Calculated properties

Task: estimate the r2SCAN+rVV10 with HSE06 band edges result for Fm-3m Co(100) on P63mc AlN(10-10) (remark: this method failed a lab check: a barrier's change between two metals on one substrate).
Answer: electron injection barrier 2.91 eV and hole injection barrier 2.74 eV